| Crystal | System | Functional | Result |
|---|---|---|---|
| product complex of the gas-phase protolysis Cu(iPr-amd) + HCl → CuCl + HiPr-amd | singlet; HiPr-amd: N,N'-diisopropylacetamidine, iPr-amd: N,N'-diisopropylacetamidinate | ωB97X-D3(BJ) | entropy relative to the separated reactants at 298 K and 1 bar -147.6 J/(mol K); overall charge on the first reactant's atoms by Hirshfeld (stockholder) partitioning 0.36 e |
| entrance-channel complex of the gas-phase MoO2Br2 + SiH3OH → MoO2(OSiH3)Br + HBr reaction | singlet; second reactant: a molecular model of a lone silanol, in its smallest model; surface modeled: silica | ωB97X-D3(BJ) | entropy relative to the separated reactants at 298 K and 1 bar -157.1 J/(mol K); overall charge on the first reactant's atoms by Hirshfeld (stockholder) partitioning -0.09 e |
| reactant-side complex along the gas-phase abstraction path from Ga(CH3)3 + CH3 to Ga(CH2)(CH3)2 + CH4 | calculated as a doublet | ωB97X-D3(BJ) | entropy relative to the separated reactants at 298 K and 1 bar -123.8 J/(mol K); Ga–C distance for the extra bond between the two reactants 2.56 Å; bond order (Mayer) of the additional Ga···C bonding interaction between the reactants 0.28; overall charge on the first reactant's atoms by Hirshfeld (stockholder) partitioning -0.14 e; total spin population on the atoms of the first reactant 0.16 |
| the reactant complex of the gas-phase reaction Mo(CO)5 + SiH3OH → MoH(OSiH3)(CO)5 | singlet; second reactant: a molecular model of a lone silanol, in its smallest model; surface modeled: silica | ωB97X-D3(BJ) | entropy relative to the separated reactants at 298 K and 1 bar -147.1 J/(mol K); overall charge on the first reactant's atoms by Hirshfeld (stockholder) partitioning -0.14 e |
| the reactant complex of the gas-phase addition WOCl4 + N2H4 → W(NH2NH)(OH)Cl4 | singlet | ωB97X-D3(BJ) | entropy relative to the separated reactants at 298 K and 1 bar -155.1 J/(mol K); overall charge on the first reactant's atoms by Hirshfeld (stockholder) partitioning -0.28 e |
| reactant-side complex (gas-phase protolysis, MoOF4 + N2H4 → MoO(NH2NH)F3 + HF) | spin multiplicity 1 | ωB97X-D3(BJ) | entropy relative to the separated reactants at 298 K and 1 bar -152.6 J/(mol K); overall charge on the first reactant's atoms by Hirshfeld (stockholder) partitioning -0.20 e |
| entrance-channel complex of the gas-phase HfI4 + SiCl(OSiH3)3 → HfClI3 + SiI(OSiH3)3 reaction | singlet; second reactant: a molecular model of a chloride; surface modeled: silica | ωB97X-D3(BJ) | entropy relative to the separated reactants at 298 K and 1 bar -223.9 J/(mol K); Hf–O distance for the extra bond between the two reactants 2.31 Å; bond order (Mayer) of the additional Hf···O bonding interaction between the reactants 0.28; overall charge on the first reactant's atoms by Hirshfeld (stockholder) partitioning -0.22 e |
| reactant complex of the gas-phase reaction Ru(cymene) + Si(OH)4 → RuH(OSi(OH)3)(cymene) | triplet; second reactant: a molecular model of a silanol, in a model with no Si-H; surface modeled: silica; cymene: p-cymene | ωB97X-D3(BJ) (ωB97X-V for some structures) | entropy relative to the separated reactants at 298 K and 1 bar -182.8 J/(mol K) |
| the reactant complex of the gas-phase reaction Ru(cyclo[CHCHCHCHN])(EtCp) + Si(OH)4 → Ru(OSi(OH)3)(EtCp) + cyclo[CHCHCHCHNH] | singlet; second reactant: a molecular model of a silanol, in a model with no Si-H; surface modeled: silica | ωB97X-D3(BJ) | entropy relative to the separated reactants at 298 K and 1 bar -176.3 J/(mol K); overall charge on the first reactant's atoms by Hirshfeld (stockholder) partitioning 0.11 e |
| product complex of the gas-phase ligand exchange MoCl4 + Al(N(CH3)2)3 → Mo(N(CH3)2)Cl3 + Al(N(CH3)2)2Cl | 2S+1 = 3 | ωB97X-D3(BJ) | entropy relative to the separated reactants at 298 K and 1 bar -204.0 J/(mol K); Mo–N distance for the extra bond between the two reactants 2.25 Å; bond order (Mayer) of the additional Mo···N bonding interaction between the reactants 0.50; overall charge on the first reactant's atoms by Hirshfeld (stockholder) partitioning -0.17 e; total spin population on the atoms of the first reactant 1.89 |
| reactant-side complex along the gas-phase abstraction path from AlH(CH3)2 + NH2 to AlH(CH2)(CH3) + NH3 | calculated as a doublet | ωB97X-D3(BJ) | entropy relative to the separated reactants at 298 K and 1 bar -152.0 J/(mol K); Al–N distance for the extra bond between the two reactants 1.87 Å; bond order (Mayer) of the additional Al···N bonding interaction between the reactants 0.89; H–N distance for the extra bond between the two reactants 2.03 Å; bond order (Mayer) of the additional H···N bonding interaction between the reactants 0.22; overall charge on the first reactant's atoms by Hirshfeld (stockholder) partitioning 0.00 e |
| intermediate complex in the ligand exchange HfCl4 + AlH(CH3)2 → HfHCl3 + Al(CH3)2Cl in the gas phase | singlet state, old and new bonds both present | ωB97X-D3(BJ) | entropy relative to the separated reactants at 298 K and 1 bar -174.7 J/(mol K); Hf–Al distance for the extra bond between the two reactants 2.76 Å; bond order (Mayer) of the additional Hf···Al bonding interaction between the reactants 0.24; Hf–C distance for the extra bond between the two reactants 2.63 Å; bond order (Mayer) of the additional Hf···C bonding interaction between the reactants 0.33; overall charge on the first reactant's atoms by Hirshfeld (stockholder) partitioning -0.13 e |